[DFT (r2SCAN)] zinc blende Si0.5Sn0.5 (remark: doubtful: it includes the strain energy of another functional's geometry): energy relative to the Cm structure = 10.95 meV/atom
[SCAN] ilmenite CdSnO3 in R-3 (remark: doubtful: it includes the strain energy of another functional's geometry): energy relative to the Cm structure = -130.2 meV/atom